Calculations on Mg5S2Se3TeZn (Pm, monoclinic) with MACE-MPA-0 (machine-learned potential) yield a modulus of rigidity (Hill average) of 17.46 GPa, an isotropic Young's modulus in the Voigt–Reuss–Hill (VRH) scheme of 46.67 GPa, a highest Γ-point phonon frequency of the simulation cell of 330.3 1/cm, an energy of mixing ΔE_mix (reference states: Zn6S2Se3Te and Mg6S2Se3Te, both in space group Pm) of 15.21 meV/atom, a polycrystalline Poisson's ratio ν (Hill average) of 0.336 and a longitudinal sound velocity v_l (polycrystalline) of 4.685 km/s.
With PET-MAD-S 1.6 (machine-learned potential), we obtain for Ga2Al3As4Sb (R3m) a modulus of rigidity (Hill average) of 38.16 GPa, an isotropic Young's modulus in the Voigt–Reuss–Hill (VRH) scheme of 95.42 GPa, an elastic stiffness c11 of 120.2 GPa, an elastic stiffness c12 of 38.47 GPa, an elastic stiffness c13 of 31.04 GPa and an elastic stiffness c33 of 131.2 GPa.
With PET-MAD-S 1.6 (machine-learned potential), we obtain for AgAuMg2 (Fm-3m, cubic) a modulus of rigidity (Hill average) of 29.58 GPa, an isotropic Young's modulus in the Voigt–Reuss–Hill (VRH) scheme of 78.82 GPa, an energy of mixing ΔE_mix (reference states: MgAg and MgAu, both in space group Pm-3m) of -35.11 meV/atom and a polycrystalline Poisson's ratio ν (Hill average) of 0.333.
With PET-OMat-S (machine-learned potential), we obtain for ordered Sn0.2Ge0.8S0.2Te0.8 (R3m, rhombohedral) a modulus of rigidity (Hill average) of 17.56 GPa, an isotropic Young's modulus in the Voigt–Reuss–Hill (VRH) scheme of 44.03 GPa, an elastic stiffness c11 of 68.10 GPa, an elastic stiffness c12 of 21.72 GPa, an elastic stiffness c13 of 21.02 GPa and an elastic stiffness c33 of 29.19 GPa.